Simulation summary

Calculations on an isolated H⁰–Pd⁰ atom pair (lowest electronic state found, relative to the separate atoms) with scalar-relativistic Hartree-Fock (remark: not checked against measurements) yield a potential energy of interaction with the atoms 0.6 Å apart of 56.26 eV, a potential energy of interaction with the atoms 0.7 Å apart of 30.77 eV, a potential energy of interaction with the atoms 0.8 Å apart of 16.94 eV, a potential energy of interaction with the atoms 0.9 Å apart of 9.097 eV, a potential energy of interaction with the atoms 1 Å apart of 4.519 eV and a potential energy of interaction with the atoms 1.1 Å apart of 1.807 eV. With HSE06 ΔSCF on r2SCAN+rVV10 geometries, we obtain for a C atom (bonded to 2 H, O and C) of intact adsorbed BuOH on amorphous Al2O3 with 7.2 OH per nm² (coverage 0.90 per nm²) (remark: not checked against measurements; one small patch, and a learned potential made the glass; the surface is metastable, as it has a lower form) a core-level C 1s binding-energy shift (relative to C bonded to 2 H, O and C in gaseous BuOH) of 0.36 eV. With rev-vdW-DF2, we obtain for C2H6* → C2H5* + H* on Al/Ni-terminated NiAl(110) (remark: not checked against measurements) a ΔE of reaction with adsorbates at infinite separation of 0.67 eV. Calculations on rearranged As(O)H⁺ → AsH⁺ + O (gas phase) with ωB97M-V//ωB97X-D3(BJ) (remark: not checked against measurements) yield a dissociation energy at 0 K of 5.95 eV. With LAK ΔSCF on r2SCAN geometries, we obtain for a Ga atom (with a share of the trapped electrons; neighbours O at 1.88, 1.92 and 1.92 Å; nearest metal Ga at 2.56 Å; 1.55 Å from the defect) at an O vacancy (charge 0; the missing O was bonded to 1 In and 2 Ga; nearest metals Ga at 1.5 Å, Ga at 1.6 Å, In at 2.3 Å, Zn at 3.1 Å and Ga at 3.4 Å) in a-InGaZnO (In:Ga:Zn = 1:1:2) (remark: not checked against measurements; a learned potential made the glass) a Ga 2p BE shift vs. mean Ga BE of the defect-free film of 0.00 eV. Calculations on N_O in a-InGaZnO4 (cooling rate 3 K/ps) (mean over sites, Fermi level at the conduction band minimum, against ½N2 and ½O2) with HSE06 (remark: a learned potential made the glass; not checked against measurements, and a related check on crystals missed) yield an E_form, charge state +1 of 5.62 eV and an E_form, charge state -1 of 3.73 eV. With r2SCAN+rVV10, we obtain for a Sb_Cd center in wurtzite cadmium sulfide a distance between Sb and its nearest neighbor S in the +3 charge state of 2.37 angstrom and an off-center distance of the Sb dopant, charge state +3 of 0.02 angstrom. With transition-state theory on rev-vdW-DF2//r2SCAN+rVV10, we obtain for MoCl5 adsorbed on TiN(111) + 1 ML O (next-layer N sites) + 1/3 ML H (on O) (0.93 nm² cell, gas at 10 Pa) (remark: not checked against measurements; includes a rearrangement of the surface) a log10(equilibrium coverage) of the molecularly adsorbed species at 250 °C, as a fraction of sites and with reactions neglected of 0.0. Calculations on the gas-phase dissociative ionization e⁻ + Ni(CO)2(NMe3) → Ni(CO)2 + NMe3⁺ + 2 e⁻ with ωB97M-V//ωB97X-D3(BJ) (remark: not checked against measurements) yield a thermochemical onset at 0 K of 8.71 eV. With optB86b-vdW on r2SCAN geometries, we obtain for vacancy-assisted molybdenum migration in cobalt disilicide (CoSi2) [Fm-3m, #225] (on Co's site, paired with a vacancy of Co) (remark: the same calculation in r2SCAN missed its lab check; a structure wasn't relaxed in its final electronic state; an upper bound) a diffusion activation energy at constant vacancy concentration of 1.48 eV. With CCSD(T)//ωB97X-D3(BJ), we obtain for the gas-phase dissociation SnH3F → SnH3 + F (remark: not checked against measurements) a BDE(0 K) of 5.05 eV. With ωB97M-V/SMD//B3LYP-D4, we obtain for the aqueous oxidation of the Ge-Ge bond of GeH3-GeH3 (a cluster model of germanium) by HO2⁻ (3 further explicit waters, etchant at 1 mol/L, one-step oxidation) (remark: this method missed its lab check; probably too high, as this functional overestimates saddles with a long O-O bond; ωB97M-V's barriers for Ge and SiGe are far above those from measured etch rates) an electronic part (gas phase) of the Gibbs activation barrier at 25 °C of 4.0 kJ mol⁻¹, a solvation part of ΔG_act (continuum model, T = 25 °C) of 67.6 kJ mol⁻¹, a ZPE contribution to ΔG‡ at 25 °C of 3.0 kJ mol⁻¹, a thermal enthalpy correction to ΔG‡ (excluding ZPE) at 25 °C of 1.4 kJ mol⁻¹ and an entropic contribution (−TΔS‡) to the Gibbs free energy of activation at 25 °C of 46.6 kJ mol⁻¹. Calculations on an As_O center in monoclinic gallium oxide (on the O site with 4 Ga neighbours at a mean 2.01 Å, net spin 1 μB at charge +4 and 0 μB at charge +3) with HISS (remark: it has rearranged away from the named sites; one charge is never the lowest (negative U); an unsure charge correction; one vibration describes it poorly; such barriers missed their lab check, and real ones can be far lower) yield an Eb,n (classical, CC diagram, q = +4 before capture) of 0.92 eV and an electron capture barrier from Marcus theory (initial charge state +4) of 0.28 eV. With r2SCAN ΔSCF, we obtain for an In atom (with a share of the trapped electrons; neighbours O at 2.16, 2.17, 2.23, 2.28 and 2.31 Å; nearest metal Ga at 2.87 Å; 2.14 Å from the defect) at an O vacancy (charge 0; the missing O was bonded to 2 In, 1 Ga and 1 Zn; nearest metals Ga at 1.7 Å, In at 2.1 Å, In at 2.4 Å, Zn at 2.7 Å and Zn at 2.9 Å) in amorphous In-Ga-Zn oxide (In:Ga:Zn = 2:1:3) (remark: not checked against measurements; a learned potential made the glass; it may ionize in a larger cell) an In 3d BE shift vs. mean In BE of the defect-free film of -0.68 eV. Calculations on an N atom (bonded to 2 C and Si, and to Zr of the surface) of intact adsorbed SiMe3(NMe2) on hydroxyl-covered monoclinic ZrO2(-111) with a bridging OH density of 4.5 × 10¹⁴ cm⁻² (coverage 0.75 per nm²) with PBEsol ΔSCF on r2SCAN+rVV10 geometries (remark: not checked against measurements; a bond of the surface opens) yield a N 1s core-level shift relative to N bonded to 2 C and one Si in gas-phase SiMe3(NMe2) of -0.22 eV. With rev-vdW-DF2, we obtain for atomic I adsorbed on Ni-terminated δ-Ni2Si(100) (axes b < a < c) (1.05 nm² cell) a work function Φ at 3.8 nm⁻² of 5.10 eV, a mean Bader partial charge summed over each adsorbate, at 3.8 adsorbates per square nanometer of -0.22 e, a work function Φ at 4.8 nm⁻² of 5.03 eV, a mean Bader partial charge summed over each adsorbate, at 4.8 adsorbates per square nanometer of -0.22 e, a work function Φ at 5.7 nm⁻² of 5.16 eV and a mean Bader partial charge summed over each adsorbate, at 5.7 adsorbates per square nanometer of -0.22 e. With r2SCAN+rVV10, we obtain for the reaction O-H* + MoOF4 → O-MoF4(OH)* on a-HfO2 with an OH site density of 6.7 sites/nm² (1.19 nm² cell) (remark: one patch of a glass that a learned potential made; other bonds change too; the saddle may be that of another motion) a dTS(H–O) of the bond formed in the reaction of 0.96 angstrom, a dTS(Mo–O) of the bond formed in the reaction of 1.76 angstrom, a dTS(O–H) of the bond cleaved in the reaction of 3.05 angstrom and a lower limit of the transition-state imaginary frequency of 209 cm-1. With B2GP-PLYP-D3(BJ)//ωB97X-D3(BJ), we obtain for gaseous Fe(C6H6) (name: (benzene)iron) (remark: not checked against measurements; a ground state's spin is unsure) an electron affinity E(optimized neutral) − E(optimized anion) of 0.19 eV and a vertical detachment energy (VDE) of the anion of 0.17 eV. With rev-vdW-DF2, we obtain for Al(Me-amd)(C2H5)* → Al(C2H5)* + Me-amd* on Al/Rh-terminated RhAl(110) (Me-amd: N,N'-dimethylacetamidinate) a breaking Al-N bond distance at the TS of 2.93 angstrom, a magnitude of the TS imaginary frequency with the slab atoms held fixed of 47 cm-1, a transition-state net Bader charge of the adsorbate of 0.17 e and a zero-point energy correction to the forward activation energy of -0.01 eV. Calculations on aqueous [TeF6]²⁻ (octahedral, singlet) with ωB97M-V/SMD//B3LYP-D4 with no outer waters yield an IAO-derived charge on the tellurium atom of 2.33 e and a mean partial charge per fluorine ligand in the intrinsic atomic orbital basis of -0.72 e. With dielectric-dependent range-separated hybrid r2SCAN, we obtain for Au adsorbed on free-standing monolayer 1T-SnS2 (remark: depends on the cell's size; such values missed their lab check) a trap level Et − Ev (-1/0) of 3.07 eV, a trap depth Ec − Et (-1/0) of 0.51 eV and a charge-state transition energy E(0/-1) on the absolute vacuum scale of -4.95 eV. Calculations on the band of the symmetric C-H stretch of CH3 bonded to In (2 modes per cell) at the reacting site after the step O-H* + InMe3 → O-InMe2* + CH4 on α-cristobalite SiO2(101) slab bearing 4.9 single silanols (≡Si-OH) per square nanometer of surface (1.6 nm² cell) with r2SCAN+rVV10 (remark: the product may have lower forms) yield an average length of the bonds undergoing the stretching vibration of 1.091 angstrom and a Cartesian interatomic force constant along the bond of 30.9 eV/Å². Calculations on the reaction Ru(tmm)(CO)3 → C7H5O3Ru* + H* (by C-H scission; Ru(tmm)(CO)3 = tricarbonyl(trimethylenemethane)ruthenium) on amorphous MoO3 with 4.1 OH/nm² (model of the native oxide on Mo) (1.46 nm² cell) with r2SCAN+rVV10 (remark: not checked against measurements; one patch of a glass that a learned potential made) yield a reaction energy from the separated reactants to the adsorbed products of -1.22 eV. With PBEsol ΔSCF on r2SCAN+rVV10 geometries, we obtain for a C atom (in C2H5S; bonded to 3 H and C) of reacted EtSH (split into C2H5S (on Co) and H (on Co)) on bare Co(0001) (coverage 1.19 per nm²) (remark: not checked against measurements; other products may be lower; the hole is probably overscreened in this small cell) a core-level C 1s binding-energy shift (relative to C bonded to 3 H and C in gaseous EtSH, after adding the adsorbate-free surface's work function) of -1.05 eV.